Simulation summary

GGA-PBEsol run on Hf3 N1 in P6_322 finished: E_f = -1.03 eV/atom